Computed values

HfN (Fm-3m), Co impurity, rich limits set by the pure elements or spontaneous vacancies, ignoring other compounds
functional: r²SCAN
remark: this method missed its lab check
activation energy for Hf-vacancy-mediated diffusion at equilibrium under Hf-rich conditions, referenced to the most stable site: 4.59 eV
Hf-rich equilibrium activation enthalpy of diffusion via V_N, with its most stable site as the zero of energy: 2.96 eV
N-rich equilibrium activation enthalpy of diffusion via V_Hf, with its most stable site as the zero of energy: 3.34 eV
activation energy for N-vacancy-mediated diffusion at equilibrium under N-rich conditions, referenced to the most stable site: 5.25 eV